NaSbS2 (space group R-3m) | r2SCAN+rVV10 | mh* along the heaviest direction 2.03 m₀ | separation ΔE between the top valence band and the next lower band at the hole band edge 1.57 eV | minimum interband spacing to the next-higher band over near-edge electron states 1.14 eV | minimum energy spacing between the highest and second-highest valence bands near the band edge 1.36 eV | m*_max (electrons and holes, all directions) 3.09 m₀